Computed values

1. Ba8Pt2Pd3 in C2/m, neutral Pt-on-Pd antisite (site 2 of 2), 26-atom cell: hybrid DFT (HSE06) density of states within about 0.4 eV of the Fermi level 0.453 states/eV per atom
2. PbCo2La2Ge3Si2 in #5: DFT (PBEsol) density of states within about 0.4 eV of the Fermi level 0.391 states/eV per atom, shear modulus (Hill average) 57.64 GPa, Young's modulus (Hill average) 145.5 GPa, highest zone-centre vibration of the computed cell 377.3 cm⁻¹, energy of mixing from LaCoGe2Si and LaCoPb2Si in the I4mm structure 30.27 meV/atom, Poisson's ratio (Hill average) 0.262
3. L10 PtCo, Sb incorporated on the Co sublattice (SbCo), 1 out of 16: N12 density of states within about 0.4 eV of the Fermi level 1.210 states/eV per atom, spin polarisation near the Fermi level -61.16 %, largest spin moment on one atom 1.803 μB
4. tungsten molybdenum chromium nitride WMo2CrN4 in #187, neutral Mo vacancy defect (VMo), 32-atom supercell: BEEF-vdW density of states within about 0.4 eV of the Fermi level 0.538 states/eV per atom
5. Y2Ru2BSi2 in C2/m, Ga substituting for B, 1 in 4: optB88-vdW density of states within about 0.4 eV of the Fermi level 0.459 states/eV per atom
6. Sr3Cu2Sn7 in P2/m, neutral Cu vacancy, 24-atom cell: DFT (PBEsol) density of states within about 0.4 eV of the Fermi level 0.434 states/eV per atom
7. GaAl3N2As2 in P3m1, P substituting for As (next to 4 Al), 1 in 8: r²SCAN+rVV10 density of states within about 0.4 eV of the Fermi level 0.092 states/eV per atom
8. MnPd14Ga in P4/mmm, neutral Pd vacancy (site 5 of 5), 32-atom cell: HSE12s density of states within about 0.4 eV of the Fermi level 0.437 states/eV per atom, spin polarisation near the Fermi level -45.08 %, largest spin moment on one atom 4.567 μB
9. Ca-Y-Pt compound CaYPt2 in #225, Au incorporated on the Pt sublattice (AuPt), 1 out of 16: DFT (PBEsol) density of states within about 0.4 eV of the Fermi level 0.443 states/eV per atom
10. strontium palladium aluminum silicide Sr2Pd3AlSi4 in #115, neutral Si on the Pd site (SiPd) (5-fold site), 30-atom supercell: DFT (r2SCAN) density of states within about 0.4 eV of the Fermi level 0.323 states/eV per atom
11. CuFeSb in R-3m, Co substituting for Fe, 1 in 8: hybrid DFT (HSE06) density of states within about 0.4 eV of the Fermi level 0.317 states/eV per atom, spin polarisation near the Fermi level -5.42 %, net spin moment of the cell 19.62 μB, largest spin moment on one atom 2.883 μB
12. Ca-Pd-Bi compound CaPdBi in #62: DFT (PBEsol) density of states within about 0.4 eV of the Fermi level 0.451 states/eV per atom
13. La-Sc-Al compound LaScAl4 in #216, Zr incorporated on the La sublattice (ZrLa), doped with 25% zirconium: DFT (PBEsol) density of states within about 0.4 eV of the Fermi level 0.581 states/eV per atom
14. Pt2VSe4Te2 in #12: rVV10 density of states within about 0.4 eV of the Fermi level 0.551 states/eV per atom, spin polarisation near the Fermi level 49.30 %, largest spin moment on one atom 1.559 μB
15. AlCuPdY3Mg3 in #143: r²SCAN+D3(BJ)-ATM density of states within about 0.4 eV of the Fermi level 0.690 states/eV per atom
16. Li-Rh-Ga compound Li2RhGa in #216: DFT (r2SCAN) density of states within about 0.4 eV of the Fermi level 0.290 states/eV per atom